Within PBE0-D3(BJ)//ωB97X-D3(BJ), the gas-phase dissociative electron attachment e⁻ + MnCp(CO)2(NCMe) → MnCp(CO)2⁻ + MeCN (NCMe: acetonitrile) (remark: not checked against measurements; the double hybrid and the other functionals disagree) is found to have a thermochemical threshold at 0 K of -0.24 eV. Within LAK on r²SCAN geometries, an In atom (bonded to 6 O and 1 H; to 6 O without the defect; 2.11 Å from the defect) at an O vacancy with one H 2.3 Å away (charge -1; as H on metal; the missing O was bonded to 1 In and 3 Ga; the metals nearest to the vacant site are Ga at 1.6 Å, Ga at 1.7 Å, Ga at 2.3 Å, In at 2.7 Å and Ga at 3.3 Å) in In-Ga-O in the amorphous phase (In:Ga at. ratio 1:2) (remark: such values missed their lab check, which had only other elements; a learned potential made the glass; metals trap two of the electrons, and in HSE06 such forms are almost never as stable as charge +1) is found to have a ¹¹⁵In NMR quadrupolar coupling parameter C_Q of 134 MHz. the reaction HCOOH* → HCOO* + H* on Mo(321) precovered with 2.4 (Cp) per nm² (1.67 nm² cell) was studied in harmonic transition-state theory on rev-vdW-DF2 (remark: this method missed its lab check on clean surfaces' barriers; the layer has a lower arrangement that the search missed), where its log10 of the rate constant of the forward reaction in s⁻¹ at 200 °C equals 11.7, its log10 of the rate constant of the forward reaction in s⁻¹ at 300 °C equals 12.0, its log10 of the rate constant of the forward reaction in s⁻¹ at 400 °C equals 12.2 and its base-10 logarithm of the per-site reverse rate constant in s⁻¹ at 300 °C and unit coverages equals -0.1. Within r²SCAN, B on Si's site next to B on Si's site in 3C-SiC [F-43m] (3C polytype, charge 0, Cs symmetry) is found to have a d_min(B–C) at the defect of 1.601 Å, a ⟨d(B–C)⟩ (3 neighbors, defect B with the larger minimum B–C distance) of 1.641 Å and a total spin moment m_spin of 0 μ_B. Within optB88-vdW on rev-vdW-DF2 geometries, an ordered monolayer of the carboxylic acid C12H24O2 (R-COOH → RCOO* + ½ H2, R = undecyl) on bare Al(111) (remark: this kind of calculation missed its lab check) is found to have a surface coverage that minimizes the energy per molecule (out of 3.63, 4.15 and 4.84) of 4.15 molecules/nm². A Si atom (bonded to 4 Si at 2.35 to 2.42 Å; 2.3 Å from the defect's centre; 7.8 Å into the Si from the other interface) at a Si vacancy (charge -1; spin moment 1 μB; 9.3 Å into the Si from the interface) in a stack of Si(001)–Si3N4 interface was studied in HSE (remark: one small model of the interface), where its IAO partial charge on Si in the ground state equals -0.01 e. An F atom (bonded to Mo, and to Hf of the surface; accepting an H bond from O; F-Mo 2.01 Å, F-surface Hf 2.40 Å) of intact adsorbed MoF6 on hydroxylated monoclinic HfO2(-111), with 2.3 terminal OH, 2.3 bridging OH and 2.3 H2O per nm² (coverage 0.76 per nm²) was studied in PBEsol ΔSCF on r²SCAN+rVV10 geometries (remark: not checked against measurements; a bond of the surface opens), where its chemical shift ΔE_b of the fluorine 1s binding energy relative to fluorine bonded to molybdenum in MoF6 vapour equals -3.08 eV. the gas-phase dissociative electron attachment e⁻ + SnF4(NH3) → SnF3(NH3)⁻ (as loosely held pieces) + F was studied in CCSD(T)//ωB97X-D3(BJ) (remark: not checked against measurements), where its thermochemical threshold at 0 K equals 1.32 eV. Interstitial O next to interstitial O in cubic Y2O3 [Ia-3] (charge -2, C1 symmetry, local vibrational mode: the highest of 4, mainly a stretch of O-O) was studied in r²SCAN, where its normalised kinetic energy distribution (KED) weight in the mode for a neighbouring O atom 1.48 Å away from the defect's O equals 0.53, its mode kinetic energy fraction on the defect O closest to O equals 0.46 and its angle of the motion from a ⟨110⟩ direction (for the defect's O nearest to O) equals 2 degrees. Within r²SCAN molecular dynamics, a recoiling Ga atom in GaSb [F-43m] (bonded to 4 Sb, 144-atom cell at 0 K, kicked about 3° off [111], 3° from pointing at a bonded neighbour, on a line that passes 0.1 Å from the Sb atom 2.6 Å ahead) is found to have a maximum kinetic energy of any atom other than the PKA at a recoil energy of 6.91 eV of 4.5 eV, a maximum kinetic energy of any atom other than the PKA at a recoil energy of 8.29 eV of 5.5 eV, a maximum kinetic energy of any atom other than the PKA at a recoil energy of 9.95 eV of 6.9 eV and a maximum kinetic energy of any atom other than the PKA at a recoil energy of 11.9 eV of 8.4 eV. A Zn atom (bonded to 4 O and 1 H; to 4 O without the defect; 1.74 Å from the defect) at an O vacancy holding one H (charge -1; as H on metal; the missing O was bonded to 1 In and 2 Zn; nearest metals Zn at 1.7 Å, Zn at 1.9 Å, In at 2.1 Å, Zn at 3.3 Å and Zn at 3.5 Å) in In-Zn-O in the amorphous phase (In:Zn at. ratio 1:1) was studied in HSE06 on r²SCAN geometries (remark: such values missed their lab check; a learned potential made the glass; it may ionize in a larger cell; metals trap two of the electrons, and in HSE06 such forms are almost never as stable as charge +1), where its ⁶⁷Zn quadrupolar coupling constant C_Q equals -23.8 MHz. An In atom (with a share of the trapped electrons; neighbours O at 2.10, 2.18 and 2.26 Å; nearest metal In at 2.85 Å; 2.63 Å from the defect) at interstitial H (charge -1; as a hydroxyl; nearest metals In at 2.6 Å, In at 2.7 Å, In at 2.8 Å, In at 3.5 Å and In at 3.6 Å) in amorphous In2O3 was studied in r²SCAN (remark: not checked against measurements; a learned potential made the glass; the structure isn't a minimum in HSE06; it may ionize in a larger cell; metals trap two of the electrons, and in HSE06 such forms are almost never as stable as charge +1; includes a lasting rearrangement of the glass; without the cell's charged background, about 0.2 eV higher per unit of positive charge; with the core hole its sign may differ), where its In 1s BE shift (initial state only) vs. mean In BE of the defect-free film equals 0.63 eV and its ΔE_B(In 1s, initial state) with respect to the same site in the defect-free cell equals 0.79 eV. Within harmonic transition-state theory on rev-vdW-DF2, the reaction SiI* + H* → HI* + Si* on Co/Si-terminated CoSi2(110) (remark: this method missed its lab check on barriers; only an estimate, as no saddle converged) is found to have a lg(k_f/s⁻¹) at 200 °C, site-normalised, unit coverages of -3.6, a lg(k_f/s⁻¹) at 300 °C, site-normalised, unit coverages of -0.6, a lg(k_f/s⁻¹) at 400 °C, site-normalised, unit coverages of 1.5 and a base-10 logarithm of the per-site reverse rate constant in s⁻¹ at 300 °C and unit coverages of 9.9. Within r²SCAN on HSE06 geometries, zinc-site iridium in zinc oxide (ZnO) (charge +2, spin 1/2, about Cs symmetry, nucleus: Zn with 4 O at 1.94 to 2.01 Å, 3.5 Å from the atom with the most spin, mean of 2 alike) (remark: sensitive to the k-mesh; the isotropic part lacks core polarization) is found to have an a_iso(⁶⁷Zn) of 15.0 MHz and a ⁶⁷Zn dipolar hyperfine coupling T (A∥ = a_iso + 2T) of 1.98 MHz. Within rev-vdW-DF2 on r²SCAN+rVV10 geometries, the reaction C-C + HBr → C-Br + H-C of one molecule with one C-C bond in a-C:H with a hydrogen content of 36 at.% (simulation cell C96H54) (average of 2 typical bonds) (remark: the same calculation in r2SCAN+rVV10 missed its lab check on reaction energies; the glass is a bond-switching model; many such bonds gave no path; at some sites the product is barely a minimum) is found to have a ΔE_rxn (vs. free molecule + empty glass, negative = favourable) of 2.00 eV. The removal of one surface atom as TaO2(g) on initially bare Ta(110), after adsorbing 4.3 O per nm² (0.92 nm² cell) was studied in r²SCAN+rVV10 (remark: not checked against measurements; an upper bound), where its ΔE_removal at the most favorable site found, with any ligands drawn from the surface equals 10.31 eV.